With DFT (r2SCAN), we obtain for InSb (F-43m) with Cd on 3.12% of the In sites (4.5×10²⁰ cm⁻³) (periodic array of neutral dopants, at the undoped r2SCAN+rVV10 lattice) (remark: not checked against measurements) a SOC-induced change in E_VBM − EF (undoped host, rigid-band approximation, same hole concentration) of 0.161 eV. With DFT (r2SCAN), we obtain for heavily Hf-doped In2O3 (Ia-3) with 1.56% substitution on the In sublattice (4.8×10²⁰ cm⁻³) (periodic array of neutral dopants, site beside 6 O, at the undoped r2SCAN lattice, site symmetry 2) (remark: not checked against measurements; another form is close in energy, and other methods may prefer it) a change in the Fermi level's height above the CBM on including SOC (rigid bands of the undoped host filled with as many electrons) of -0.001 eV. Calculations on ZnTe (F-43m) with Al replacing 3.12% of the Zn atoms (5.6×10²⁰ cm⁻³) (periodic array of neutral dopants, at the undoped r2SCAN+rVV10 lattice) with DFT (r2SCAN) (remark: not checked against measurements) yield a change in the Fermi level's height above the CBM on including SOC (rigid bands of the undoped host filled with as many electrons) of -0.003 eV. Calculations on InP (F-43m) with Mn on 3.12% of the In sites (6.1×10²⁰ cm⁻³) (periodic array of neutral dopants, at the undoped r2SCAN+rVV10 lattice, site symmetry -43m) with DFT (r2SCAN) (remark: not checked against measurements) yield a SOC-induced change in E_VBM − EF (undoped host, rigid-band approximation, same hole concentration) of 0.028 eV. Calculations on MgZnO2:F (Pmc2₁, No. 26) with F substituting for 1.56% of the O (6.6×10²⁰ cm⁻³) (ordered alloy, periodic array of neutral dopants, site beside 2 Mg and 2 Zn, at the undoped r2SCAN lattice, site symmetry m) with DFT (r2SCAN) (remark: not checked against measurements; another form is close in energy, and other methods may prefer it) yield a change in the Fermi level's height above the CBM on including SOC (rigid bands of the undoped host filled with as many electrons) of 0.000 eV.